Task: estimate the DFT (r2SCAN) result for an O atom (bonded to 3 In and 1 Zn; 3.53 Å from the defect) at interstitial H (charge -1; as H on metal; nearest metals Zn at 1.7 Å, In at 1.9 Å, Zn at 2.7 Å, In at 2.9 Å and Ga at 3.3 Å) in amorphous InGaZnO4 (remark: such values missed their lab check; a learned potential made the glass; usually not the lowest form at this charge; includes a lasting rearrangement of the glass).
Answer: oxygen-17 quadrupolar coupling C_Q -1.90 MHz and electric-field-gradient (EFG) asymmetry η 0.49